Simulation summary

According to rev-vdW-DF2, SiHI2 on Si-precovered (13.7 nm⁻²), Si-terminated NbSi2(10-12) (surface cell area 1.53 nm²) (remark: this method missed its lab check on clean surfaces; the layer has a lower arrangement that the search missed) has a formation energy E_f with respect to gaseous HI, SiH4 and H2 of -2.50 eV.
At the harmonic transition-state theory on optB88-vdW//rev-vdW-DF2 level, the reaction Ni(Me-amd)2* → Ni(CH3NC(CH3)NCH2)(Me-amd)* + H* on Al/Ni-terminated NiAl(110) precovered with 11.0 H per nm² (1.64 nm² cell, Me-amd: N,N'-dimethylacetamidinate) (remark: the same calculation in rev-vdW-DF2 missed its lab check on clean surfaces' barriers; may be too fast, as any rise to the separated fragments isn't counted) shows a log10(k_f/s⁻¹) at 200 °C of -6.8, a log10(k_f/s⁻¹) at 300 °C of -3.4, a log10(k_f/s⁻¹) at 400 °C of -1.0 and a base-10 logarithm of the reaction probability per incident gas molecule at 300 °C, if not blocked by the layer of 0.0.
According to HSE06 on r²SCAN geometries, MgZnO2 (Pmc21) with Al on 6.25% of the Zn sites (1.3×10²¹ cm⁻³) (ordered alloy, periodic array of neutral dopants, at the undoped r2SCAN lattice, no spin-orbit coupling) (remark: not checked against measurements) has a free-electron-to-donor ratio n/N_D of 1 and a calculated bandgap of the undoped material of 3.844 eV.
According to HSE06 on r²SCAN geometries, an O atom (bonded to 4 In; 3.87 Å from the defect) at an O vacancy (charge 0; the missing O was bonded to 4 In; nearest metals In at 1.6 Å, In at 1.9 Å, In at 2.0 Å, In at 2.7 Å and In at 3.6 Å) in amorphous InGaZnO_x (In/Ga/Zn molar ratio 4/1/1) (remark: such values missed their lab check; a learned potential made the glass) has a ¹⁷O quadrupolar coupling constant C_Q of -2.03 MHz.
According to TASK, interstitial O at the interfaces of SiO2 on both polar surfaces of GaN (0.8 Å into the amorphous SiO2 from interface 1, the Ga face, (0001), of GaN against SiO2, bonded to 2 Ga + 1 Si at charge +1, bonded to 1 Ga + 1 Si at charge -2) (remark: one site in one model; the defect moves or rebonds away from this site; the same calculation in HSE06 missed its lab check) has an E_t − E_v (0/-2), GaN of 1.28 eV.
According to r²SCAN, a Ti_{Si}-Cl_{C} pair in 4H-silicon carbide (P63mc) (4H polytype, charge -1, Cs symmetry, atom: the defect's Cl, with 3 Si and 1 Ti as neighbours) (remark: the ground state's spin is unsure) has an on-site IFC along the stiffest principal axis (rest of the lattice fixed) of 11.2 eV/Å², a self-force constant along the middle principal axis with the rest of the lattice frozen of 10.4 eV/Å² and an on-site IFC (softest axis, other atoms fixed) of 8.11 eV/Å².
According to HISS + one-dimensional multiphonon theory with HSE06 coupling, a H_{i}-Ta_{Hf} pair in HZO (HfZrO4) (Pc) (total magnetization (μB): 0 for q = +2, 1 for q = +1) (remark: one charge is never the lowest (negative U); the pair isn't bound at some charges; from an extrapolated curve; near or past the s-wave limit, so it only shows fast capture; such values missed their lab check badly, and real capture can be far faster) has a direct multiphonon electron capture cross-section at 300 K, charge state +2 of 2.6e-14 cm².
According to ωB97M-V/C-PCM//B3LYP-D4, OH⁻ attack on the Si-Si bond of SiF3-SiH2BH3⁻ in water (cluster model of B-doped silicon) (3 additional explicit water molecules, 1 M etchant, associative mechanism) (remark: this method missed its lab check; the change with temperature is unreliable; continuum solvation is poor at so high a charge) has a per-bond log10 TST rate (rate in s⁻¹) for 1 M etchant at T = 80 °C of -5.5.
According to r²SCAN+rVV10, the removal of one surface atom as Nb(g) on bare Nb(110) following iodine adsorption, 1.1 × 10¹⁴ cm⁻² I added (0.92 nm² surface cell) (remark: not checked against measurements; an upper bound) has a ΔE_removal at the most favorable site found, with any ligands drawn from the surface of 8.09 eV.
According to r²SCAN+rVV10, Mg/Si co-doped zinc-blende Al0.67Sc0.33N (2.08% Mg and 2.08% Si, as fractions of cation sites) (no applied stress, one SQS realization with cell contents Al30Sc16SiMgN48) has an effective number of nearest neighbors of Al of 4.0, an average first-shell bond length of Al of 1.910 Å, an effective number of nearest neighbors of Sc of 4.0, an average first-shell bond length of Sc of 2.072 Å, an effective number of nearest neighbors of Mg of 4.0 and an average first-shell bond length of Mg of 2.064 Å.
At the PBEsol on HSE06 geometries level, Te on P's site next to a vacancy of Ga in zinc-blende GaP (F-43m) (charge +1, spin 3/2, about C3v symmetry, nucleus: Ga with 4 P at 2.35 to 2.36 Å, 2.35 Å from the atom with the most spin, mean of 6 alike) (remark: the ground state is unsure; not a gapped ground state in this method) shows a spin density integrated over the atom's Voronoi cell of 0.011 electrons.
At the HSE06 on r²SCAN geometries level, a Ga atom (bonded to 4 O; 3.27 Å from the defect) at an O vacancy (charge +2; the missing O was bonded to 3 Ga; nearest metals Ga at 2.1 Å, Ga at 2.2 Å, Ga at 3.0 Å, Ga at 3.1 Å and Ga at 3.3 Å) in amorphous Ga2O3 (remark: such values missed their lab check; a learned potential made the glass) shows a NQCC C_Q for Ga-71 of 17.3 MHz.
At the rev-vdW-DF2 level, Hf(HF)(NH)F2 adsorbed on HfN(100) exposing both Hf and N atoms (remark: some starts fell apart, so it may be short-lived) shows an intra-adsorbate Hf–N bond length of 1.96 Å and an intra-adsorbate N–H bond length of 1.02 Å.
According to r²SCAN, S migration by the interstitial mechanism in TaN (P-6m2) (at rest S takes a site of N and pushes that atom out, at the highest saddle for diffusion in three dimensions, S next to 3 Ta and 6 N) has a lower vibrational energy ħω of S perpendicular to the migration path (host atoms fixed) of 89 meV and a ħω of S (stiffer of two modes perpendicular to the path, fixed host) of 89 meV.
At the TASK level, interstitial O near the interfaces of the HfO2/SiO2 stack on Si(110) (1.6 Å into the amorphous HfO2 from interface 3, the second interface of SiO2 with HfO2, bonded to 2 Hf + 1 O at charge 0, bonded to 3 Hf at charge -2) (remark: one site in one model; shallow levels aren't counted; the defect moves or rebonds away from this site) shows a Fermi-level-independent charge state within the band gap of Si of -2 e.
At the r²SCAN+rVV10 level, Ho:HfO2 in the antipolar Pbca phase, 6.25 cation% Ho, with compensating V_O on 1.56% of O sites (no applied stress, one SQS realization with cell contents Hf30Ho2O63) shows an average Bader charge per Ho atom of 2.21 e, an average Bader charge per Hf atom of 2.73 e and an average Bader charge per O atom of -1.37 e.
At the ωB97M-V/SMD//B3LYP-D4 level, the third transition state for Si–O bond cleavage in Si(OSiH3)F2-OSiH3 (SiO2 cluster model) by H3PO4 in water (6 further explicit waters, etchant at 1 mol/L, associative path; at this point: Si-O breaks) shows a bond order (Wiberg) of the Si–O linkage to the departing fragment of 0.25, a partial charge on the central Si from IAO population analysis of 2.00 e and an intrinsic atomic orbital (IAO) charge of the departing oxygen of -0.85 e.
At the RPBE//r²SCAN+rVV10 level, the etch step (*Ge)3Ge(OCH3) + HCl(g) → (*Ge)2GeCl(OCH3) + *GeH (HCl breaking the Ge-Ge back bond) on Ge(111), with one H on each top Ge atom (1.25 nm² cell) (remark: r2SCAN+rVV10 missed its lab check on barriers) shows an activation barrier relative to the adsorbed state of 2.09 eV, an E_TS relative to the separated reactants of 1.97 eV and a reverse reaction barrier of 1.21 eV.
At the r²SCAN+rVV10 level, a Pca2_1 Hf0.5Zr0.5O2(111) ferroelectric capacitor with Pt(111) electrodes under short-circuit boundary conditions (6 cation planes thick, ordered alloy, fcc Pt strained to fit the film, abrupt single-domain model, polarization counted from cubic fluorite, with 1/2 H added for each outermost cation at its top interface, polarized toward the top interface) (remark: not checked against measurements; an electrode reconstructed) shows an electric field in the film perpendicular to the interfaces (positive in the polarisation direction) of -1.6 MV/cm.
According to DD-PBE0 on HSE06 geometries, a Ti_{Si}-C_{Si} pair in beta-silicon nitride (charge -3, spin 1/2, about C1 symmetry, nucleus: Ti with 4 N at 1.91 to 2.07 Å, part of the defect and with the most spin) (remark: not checked against measurements; the sign means little, as η is near 1) has a ⁴⁷Ti quadrupolar coupling constant of 30.6 MHz.
At the r²SCAN level, an O atom (bonded to 2 In and 2 Ga; 3.42 Å from the defect) at an O vacancy (charge +2; the missing O was bonded to 1 In, 1 Ga and 2 Zn; nearest metals Ga at 2.5 Å, In at 2.6 Å, Zn at 2.6 Å, Zn at 3.4 Å and Ga at 3.5 Å) in amorphous InGaZnO_x (In/Ga/Zn molar ratio 1/2/1) (remark: such values missed their lab check; a learned potential made the glass; the sign means little, as η is near 1) shows a ¹⁷O quadrupolar coupling constant C_Q of 2.15 MHz and a quadrupolar asymmetry parameter η_Q of 0.90.
According to rev-vdW-DF2 on r²SCAN+rVV10 geometries, the reaction Al-O + HBr → Al-Br + H-O of one molecule with one Al-O bond in Al3O3N in non-crystalline form (for one typical Al–O bond of length 1.76 Å, Al bound to 2 O and 2 N, departing O bound to 3 Al, Al–O–Al angles of 93° and 137° to this bond) (remark: not checked against measurements; a learned potential made the glass; other bonds change too; the search is unsure in glasses with a metal) has an initial-state energy (molecule next to the bond) referenced to the free gas and the bare glass of 4.44 eV.
According to binary-encounter-Bethe (BEB) theory on G0W0 levels//ωB97X-D3(BJ), gaseous InBr2 (name: indium dibromide) (remark: not checked against measurements) has a rate coefficient for ionization by electron impact (Maxwell–Boltzmann distribution, k_BT_e = 2 eV) of 5.6e-16 m³/s, a rate coefficient for ionization by electron impact (Maxwell–Boltzmann distribution, k_BT_e = 3 eV) of 4.2e-15 m³/s, a rate coefficient for ionization by electron impact (Maxwell–Boltzmann distribution, k_BT_e = 5 eV) of 2.4e-14 m³/s and a rate coefficient for ionization by electron impact (Maxwell–Boltzmann distribution, k_BT_e = 10 eV) of 1.1e-13 m³/s.
According to r²SCAN+rVV10, a 3-atom bismuth nucleus on the clean TiC(100) surface (adsorbed without reacting with the surface) (remark: this method missed its lab check) has a heaped or upright minus flat-lying energy difference of 1.33 eV.
According to G0W0@ωB97X-D3(BJ)//ωB97X-D3(BJ), gaseous B(CH2tBu)Cl2 (name: dichloro(neopentyl)borane) has a binding energy of occupied level 1, counted from the highest, with levels of like energy grouped of 11.0 eV, a binding energy of occupied level 2, counted from the highest, with levels of like energy grouped of 11.5 eV, a binding energy of occupied level 3, counted from the highest, with levels of like energy grouped of 11.8 eV, a binding energy of occupied level 4, counted from the highest, with levels of like energy grouped of 11.9 eV, a binding energy of occupied level 5, counted from the highest, with levels of like energy grouped of 12.4 eV and a binding energy of occupied level 6, counted from the highest, with levels of like energy grouped of 13.2 eV.
According to r²SCAN on r²SCAN+rVV10 geometries, an O atom (in CH3AlClO3; bonded to O and Al; accepting an H bond from O) of the adsorbed product of the step O-AlMeCl* + O3 → O-AlCl(OOOMe)* (earlier: AlMe2Cl monomer binds at O-H and loses Me as CH4) on hydroxyl-terminated α-Al2O3(0001) at a bridging OH coverage of 15.3 nm⁻² (areal coverage of 0.73 per square nanometer) (remark: the product may have lower forms; less sure, as electrons probably drifted into a level that the hole pulls down) has a Bader charge of O with the core hole (hole charge included) of -0.38 e and a gain in QTAIM electron population of the adsorbate due to the core hole (exaggerates the charge transfer) of 0.16.
At the HSE06 (relaxed in HSE06) level, interstitial H in amorphous Ga-Sn-Zn-O with an Ga:Sn:Zn atomic ratio of 1:2:4 (averaged across sites) (remark: a learned potential made the glass; not checked against measurements) shows a lowest one-hop O–O proton transfer barrier, q = +1 of 0.74 eV and a lowest barrier for a single H hop between metal atoms, charge state -1 of 0.83 eV.
According to rev-vdW-DF2, the O in-diffusion saddle point for the mixed Si–Ti termination of Ti5Si3(0001) (10.4×10¹⁴ O atoms/cm² adlayer (5 per cell), weakest-bound atom, others on the surface, between most stable sites at ≤ 2.15 Å and 2.15–4.3 Å depth) has a lower frequency of the two O modes orthogonal to the reaction coordinate in a rigid host of 414 cm⁻¹ and a ν_⊥(O) (higher of two modes perpendicular to the path, fixed host) of 650 cm⁻¹.
According to HSE06, Ag on Zr's site in monoclinic ZrO2 (P21/c) (charge 0, spin 1/2, about C1 symmetry, nucleus: Zr with 7 O at 2.08 to 2.18 Å, 2.08 Å from the atom with the most spin) (remark: a lower, rearranged state exists) has a quadrupole interaction constant eQV_zz/h for zirconium-91 of -41.5 MHz, an electric field gradient asymmetry parameter of 0.08, a spin density integrated over the atom's Voronoi cell of -0.019 electrons, a s contribution to the site's PAW-sphere spin magnetisation of -0.003 electrons, a p-orbital spin population in the atom's PAW sphere of -0.001 electrons and a d-orbital spin population in the atom's PAW sphere of -0.014 electrons.
At the ωB97X-D3(BJ) level, the reactant complex of the gas-phase abstraction Co(tmeda)Cl2 + O → Co(CH3N(CH2)CH2CH2N(CH3)CH3)Cl2 + OH (quartet; tmeda: tetramethylethylenediamine) shows a C–H distance (bond broken in the reaction) of 1.09 Å, a bond order (Mayer) of the C–H bond broken on going from reactants to products of 0.94, a d(O–H) for the bond formed by the reaction of 2.45 Å and an O–H Mayer BO (bond made in the reaction) of 0.00.
According to LAK on r²SCAN geometries, an O atom (bonded to 3 Ga; 3.15 Å from the defect) at an O vacancy holding one H (charge -1; as H on metal; the missing O was bonded to 1 In and 2 Ga; nearest metals Ga at 1.4 Å, Ga at 1.6 Å, In at 2.4 Å, Ga at 2.8 Å and Ga at 3.4 Å) in amorphous ternary oxide containing indium and gallium in a mole ratio of 1 to 5 (remark: such values missed their lab check; a learned potential made the glass; metals trap two of the electrons, and in HSE06 such forms are almost never as stable as charge +1) has a ¹⁷O quadrupolar coupling constant C_Q of 4.11 MHz.
According to binary-encounter-Bethe (BEB) theory on G0W0 levels//ωB97X-D3(BJ), gaseous NiMe2(cod) (name: (1,5-cyclooctadiene)dimethylnickel) (remark: not checked against measurements) has a rate coefficient for ionization by electron impact (Maxwell–Boltzmann distribution, k_BT_e = 2 eV) of 1.3e-15 m³/s, a rate coefficient for ionization by electron impact (Maxwell–Boltzmann distribution, k_BT_e = 3 eV) of 8.3e-15 m³/s, a rate coefficient for ionization by electron impact (Maxwell–Boltzmann distribution, k_BT_e = 5 eV) of 4.7e-14 m³/s and a rate coefficient for ionization by electron impact (Maxwell–Boltzmann distribution, k_BT_e = 10 eV) of 2.3e-13 m³/s.